Calculated properties

formula	symmetry	method	result
CsCm2F8	C2/m	r2SCAN	total moment μ_tot 13 μB per formula unit; spontaneous magnetization 0.85 T; spin polarisation P(EF) 100 %
Sc3Se (scandium selenide)	Cmcm, no. 63	r2SCAN	ρλ along the worst axis 113 ×10⁻¹⁶ Ω m²